Simulation summary

Crystal, Space group, Case, experiment, Functional, Remark, Result
Ge5S2Se4Te4, P3m1, -, -, r²SCAN+D3(BJ), -, density of states within about 0.4 eV of the Fermi level 0.421 states/eV per atom
kesterite copper zinc tin selenide, I-4, -, band gap = 1.0 eV (direct), r2SCAN, doubtful: the gap is so narrow that the bands may be crossed or inverted, theoretical band gap 0.08 eV
rhombohedral cadmium titanium oxide, -, -, -, MACE-MPA-0 (machine-learned potential), -, energy relative to the Pna21 structure -41.21 meV/atom
Mg3S2Se, Cm, -, -, HSE06, -, formation energy -1.50 eV per atom
Sn4TeS7, P3m1, "(0001) in-plane biaxial strain of +3%, no out-of-plane cell relaxation", -, rVV10, -, electron effective mass 0.10 electron masses
TiWGe, P4/nmm, -, -, mBEEF, -, density of states within about 0.2 eV of the Fermi level 0.687 states/eV per atom
VNb2S3Se3, P3m1, on the lattice of TaNb2S3Se3, -, LDA, -, magnetic moment 0.10 μB per atom
CrNi3, Pmmm, -, -, r2SCAN, doubtful, formation energy 0.10 eV per atom
V3Ta5, P4/mmm, -, -, PBEsol, -, refractive index at 193 nm 1.290; extinction coefficient at 193 nm 2.844
YScGa2N4, I-4m2, -, -, mBJ, doubtful, electron effective mass 0.58 electron masses
ZrCu4Al8, I4/mmm, -, -, PBEsol, -, volume 14.4 Å³ per atom
carbon oxysulfide, R3m, -, -, r²SCAN+D3(BJ), -, elastic constant C13 0.81 GPa; elastic constant C33 31.12 GPa; elastic constant C44 2.46 GPa; Poisson's ratio (Hill average) 0.258
Li8Pb, I4/mmm, lattice parameters set to Li8Ge values, -, PBEsol, -, density of states within about 0.2 eV of the Fermi level 0.380 states/eV per atom; elastic constant C11 49.59 GPa; elastic constant C12 4.15 GPa; elastic constant C13 19.81 GPa; elastic constant C33 47.35 GPa; elastic constant C44 15.92 GPa
Ca4Se3, R-3m, -, -, HSE06, -, volume 29.1 Å³ per atom
ScAgCu4, F-43m, -, -, r2SCAN, -, formation energy -0.21 eV per atom
zirconium dodecaboride, Fm-3m, "(001) in-plane biaxial strain of +2%, no out-of-plane cell relaxation", -, r2SCAN, -, mean distance to the nearest neighbour 1.785 Å; shortest distance from Zr to its first shell of neighbours 2.755 Å; longest distance from Zr to its first shell of neighbours 2.799 Å
Ba3NiN2O, P4/mmm, -, -, HSE06, -, theoretical band gap 1.48 eV
Rh7Ge, Pmm2, -, -, AM05, -, density of states within about 0.2 eV of the Fermi level 1.265 states/eV per atom
Ga3PAsSb, P3m1, "P3m1 ordering, 25% unlike pairs", -, HSE06, -, theoretical band gap 0.31 eV
Pb2SnNbO6, P4/mmm, -, -, PBEsol, -, volume 13.5 Å³ per atom
Cd3ZnS4, R-3m, at 12 GPa, -, r2SCAN, -, median energy of the optical transitions 5.470 eV
PdAuAg2Ga6, P2, -, -, r2SCAN, -, volume 17.8 Å³ per atom
Ru3Pt2Ag, Cm, -, -, PET-OMAD-S (machine-learned potential), -, bulk modulus 250 GPa
SrPd2Si2, P4/nmm, -, -, PET-MAD-S 1.6 (machine-learned potential), -, elastic constant C44 47.73 GPa; Poisson's ratio (Hill average) 0.330; longitudinal speed of sound in a polycrystal 4.825 km/s; transverse speed of sound in a polycrystal 2.428 km/s; elastic Debye temperature 306.2 K
BaGa2B2Se7, R32, -, -, HSE06, -, formation energy -0.61 eV per atom
BiAsOS2, P4/nmm, -, -, BEEF-vdW, -, theoretical smallest direct gap 0.695 eV
RuZrNbN2, R3m, -3% uniaxial strain parallel to [0001], -, optB86b-vdW, -, density of states within about 0.2 eV of the Fermi level 0.636 states/eV per atom
ZrTi3O8, Pm, +2.4% axial strain along [010] at fixed cross-section, -, WC, doubtful, electron effective mass 3.68 electron masses
ZrTiFe2Ir2Ga2, P-4m2, -, -, MACE-MPA-0 (machine-learned potential), without LO-TO splitting, highest zone-center phonon 224 cm⁻¹
AgCu5P, P4/mmm, -, -, PET-OMat-S (machine-learned potential), -, volume 13.5 Å³ per atom
Ru4CoNi3, Imm2, -, -, r2SCAN, -, magnetic moment 0.19 μB per atom
PbHg4S5, P3m1, -, -, PBEsol, -, formation energy -0.20 eV per atom